Calculated properties

crystal; theory; result
Pna21 BiInO3(010) on Imma MgB7(010); r2SCAN+rVV10; "W_sep 2.78 J/m2; d_min (film–substrate) 1.47 Å; dipole potential step across the interface -0.419 eV"
Fm-3m Al(111) on P-3m1 CaCd2P2(0001); r2SCAN+rVV10; "d_min (film–substrate) 2.46 Å; dipole potential step across the interface 0.113 eV"
F4̄3m NbFeSb(110)/Fd3̄m Ge(110), coincidence cell 3; r2SCAN+rVV10 with HSE06 band edges; "valence band offset (NbFeSb relative to Ge) -0.478 eV; conduction band offset (NbFeSb relative to Ge) 0.107 eV"
Pnma TiSi(210) covered by P6₃/mmc Zr(101̄0); r2SCAN+rVV10; "W_sep 3.67 J/m2; d_min (film–substrate) 2.64 Å; Φ(Zr) − Φ(TiSi) -0.801 eV"